{"formula": "Ti-Ni-Cu compound TiNiCu", "sg": "Cmcm, orthorhombic", "xc": "EAM (force field)", "remark": "doubtful: it relaxed to a cell whose proportions differ from the given one's by over 8%", "min. optical phonon freq. at Γ (imag. as negative) [cm^-1]": 46.90}
{"formula": "BaCu2O2 (barium copper oxide)", "sg": "I41/amd, tetragonal", "case": "+6.75% shear strain between [001] and [100]", "xc": "PBEsol", "min. optical phonon freq. at Γ (imag. as negative) [cm^-1]": 45.65}
{"formula": "BaCu4P2", "sg": "Cmmm", "xc": "HSE06", "min. optical phonon freq. at Γ (imag. as negative) [cm^-1]": -36.04}
{"formula": "Zr2CAs", "sg": "R3m, rhombohedral", "xc": "PBEsol", "min. optical phonon freq. at Γ (imag. as negative) [cm^-1]": 151.2, "phonon-induced electrical resistivity parallel to the basal plane at 300 K [μΩ·cm]": 54.09, "phonon contribution to the c-axis resistivity at 300 K [μΩ·cm]": 61.15, "electron-phonon coupling constant λ": 0.880, "electronic mean free path at T = 300 K [nm]": 2.252}
{"formula": "Au2InO4 (gold indium oxide)", "sg": "I41/a, tetragonal", "case": "on the lattice of Cu2InO4", "xc": "SevenNet-0 (machine-learned potential)", "min. optical phonon freq. at Γ (imag. as negative) [cm^-1]": 64.76}
{"formula": "SrAl2S4", "sg": "I422", "case": "+0.8% biaxial strain in the (110) plane", "xc": "r2SCAN+D3(BJ)", "min. optical phonon freq. at Γ (imag. as negative) [cm^-1]": 64.13, "ε_∞ (isotropic average)": 4.279, "static refractive index n(0) averaged over directions": 2.068}
{"formula": "Ni-Pd-Sn compound Ni2PdSn", "sg": "P63/mmc, hexagonal", "xc": "HSE06", "min. optical phonon freq. at Γ (imag. as negative) [cm^-1]": 76.33}
{"formula": "SrRhGe3 (strontium rhodium germanide)", "sg": "I4mm, tetragonal", "xc": "HSE06", "min. optical phonon freq. at Γ (imag. as negative) [cm^-1]": 103.7}
{"formula": "TiTa2NbC4 (titanium tantalum niobium carbide)", "sg": "Pmm2, orthorhombic", "xc": "MACE-MPA-0 (machine-learned potential)", "min. optical phonon freq. at Γ (imag. as negative) [cm^-1]": 112.0}
{"formula": "Y3InN (yttrium indium nitride)", "sg": "Pm-3m, cubic", "case": "+2.25% biaxial strain in the (001) plane, other dimensions held", "xc": "HSE06", "min. optical phonon freq. at Γ (imag. as negative) [cm^-1]": 103.5}
{"formula": "CsLiPtF6 (cesium lithium platinum fluoride)", "sg": "P312, trigonal", "xc": "PBEsol", "min. optical phonon freq. at Γ (imag. as negative) [cm^-1]": 45.84}
{"formula": "Ga3In2As4Sb", "sg": "R3m, rhombohedral", "xc": "r2SCAN", "min. optical phonon freq. at Γ (imag. as negative) [cm^-1]": 30.53, "orientation-averaged phonon thermal conductivity at 300 K [W m-1 K-1]": 10.84, "κ_L perpendicular to c at 300 K [W m-1 K-1]": 12.79, "Tr(κ_L)/3 at 300 K with zero isotopic mass variance [W m-1 K-1]": 10.93}
{"formula": "Ca-Pd-Au compound CaPd2Au4", "sg": "I4/mmm, tetragonal", "xc": "PBEsol", "min. optical phonon freq. at Γ (imag. as negative) [cm^-1]": 46.85, "phonon-induced electrical resistivity parallel to the basal plane at 300 K [μΩ·cm]": 8.696, "phonon contribution to the c-axis resistivity at 300 K [μΩ·cm]": 16.87, "electron-phonon coupling constant λ": 0.167, "electronic mean free path at T = 300 K [nm]": 19.55}
{"formula": "CaVZnF6 (calcium vanadium zinc fluoride)", "sg": "P312, trigonal", "case": "on the lattice of SrVZnF6", "xc": "HSE06", "min. optical phonon freq. at Γ (imag. as negative) [cm^-1]": 132.7}
{"formula": "Mg2Pd3Sb", "sg": "P-3m1", "case": "+1.2% biaxial strain in the (0001) plane", "xc": "r2SCAN", "min. optical phonon freq. at Γ (imag. as negative) [cm^-1]": 65.18}
{"formula": "KAgSe", "sg": "P4/nmm", "case": "+3.6% shear strain between [001] and [110]", "xc": "HSE06", "min. optical phonon freq. at Γ (imag. as negative) [cm^-1]": 50.42}
{"formula": "CdHgZn2S4 (cadmium mercury zinc sulfide)", "sg": "R3m, rhombohedral", "xc": "r2SCAN", "min. optical phonon freq. at Γ (imag. as negative) [cm^-1]": 26.42}
{"formula": "TiTaW4", "sg": "Cmmm", "xc": "r2SCAN", "min. optical phonon freq. at Γ (imag. as negative) [cm^-1]": 144.7}
{"formula": "CaBi2S3O", "sg": "Cm, monoclinic", "xc": "HSE06", "min. optical phonon freq. at Γ (imag. as negative) [cm^-1]": -67.15}
{"formula": "Sr-Ni-Au-Ga compound SrNiAuGa", "sg": "R3m, rhombohedral", "xc": "BEEF-vdW", "min. optical phonon freq. at Γ (imag. as negative) [cm^-1]": 78.73}
{"formula": "Sc4In2GaN7", "sg": "R3m", "xc": "PET-MAD-S 1.6+D3(BJ) (machine-learned potential)", "min. optical phonon freq. at Γ (imag. as negative) [cm^-1]": 68.80, "orientation-averaged phonon thermal conductivity at 300 K [W m-1 K-1]": 6.656, "κ_L perpendicular to c at 300 K [W m-1 K-1]": 7.351, "lattice thermal conductivity parallel to c (300 K) [W m-1 K-1]": 5.264, "Tr(κ_L)/3 at 300 K with zero isotopic mass variance [W m-1 K-1]": 6.665}
{"formula": "ZnHfSiO5", "sg": "C2/c, monoclinic", "xc": "PBEsol", "min. optical phonon freq. at Γ (imag. as negative) [cm^-1]": -116.8, "ε_∞ (isotropic average)": 3.587, "static refractive index n(0) averaged over directions": 1.894}
{"formula": "Be3HgTe4 (beryllium mercury telluride)", "sg": "P-43m, cubic", "case": "+3% biaxial strain in the (110) plane", "xc": "PBEsol", "min. optical phonon freq. at Γ (imag. as negative) [cm^-1]": 51.25}
{"formula": "SrCaAg2Ni2Si4", "sg": "C222", "xc": "PBEsol", "min. optical phonon freq. at Γ (imag. as negative) [cm^-1]": 73.65}
{"formula": "rhombohedral MoS2", "case": "+2.4% shear strain between [1-100] and [0001]", "xc": "GFN1-xTB (tight binding)", "remark": "doubtful: it relaxed to a cell whose proportions differ from the given one's by over 8%", "min. optical phonon freq. at Γ (imag. as negative) [cm^-1]": 239.8}
{"formula": "Pt-Au compound PtAu5", "sg": "C2/m, monoclinic", "case": "at 12 GPa", "xc": "PBEsol", "min. optical phonon freq. at Γ (imag. as negative) [cm^-1]": 72.09}
{"formula": "CsRb2KH4 (cesium rubidium potassium hydride)", "sg": "P4/mmm, tetragonal", "case": "-4.5% biaxial strain in the (001) plane", "xc": "r2SCAN", "min. optical phonon freq. at Γ (imag. as negative) [cm^-1]": 14.54}
{"formula": "HfCuGeSi", "sg": "P4/nmm, tetragonal", "xc": "PBEsol", "min. optical phonon freq. at Γ (imag. as negative) [cm^-1]": 101.1, "phonon-induced electrical resistivity parallel to the basal plane at 300 K [μΩ·cm]": 16.42, "phonon contribution to the c-axis resistivity at 300 K [μΩ·cm]": 27.89, "electron-phonon coupling constant λ": 0.415, "electronic mean free path at T = 300 K [nm]": 7.831}
{"formula": "CuTl2PS2", "sg": "I-4m2, tetragonal", "xc": "WC", "min. optical phonon freq. at Γ (imag. as negative) [cm^-1]": 29.20}
{"formula": "AgCu2VSe4 (silver copper vanadium selenide)", "sg": "P-42m, tetragonal", "xc": "PET-MAD-S 1.6 (machine-learned potential)", "min. optical phonon freq. at Γ (imag. as negative) [cm^-1]": 43.90, "orientation-averaged phonon thermal conductivity at 300 K [W m-1 K-1]": 1.739, "κ_L perpendicular to c at 300 K [W m-1 K-1]": 1.993, "lattice thermal conductivity parallel to c (300 K) [W m-1 K-1]": 1.230, "Tr(κ_L)/3 at 300 K with zero isotopic mass variance [W m-1 K-1]": 1.749}
{"formula": "Al2CO", "sg": "P-4m2, tetragonal", "xc": "r2SCAN", "min. optical phonon freq. at Γ (imag. as negative) [cm^-1]": 310.0, "orientation-averaged phonon thermal conductivity at 300 K [W m-1 K-1]": 54.06, "κ_L perpendicular to c at 300 K [W m-1 K-1]": 61.57, "lattice thermal conductivity parallel to c (300 K) [W m-1 K-1]": 39.04, "Tr(κ_L)/3 at 300 K with zero isotopic mass variance [W m-1 K-1]": 54.18}
{"formula": "Pd-Cu-In compound PdCuIn2", "sg": "P4/mmm, tetragonal", "xc": "PBEsol", "min. optical phonon freq. at Γ (imag. as negative) [cm^-1]": 93.82}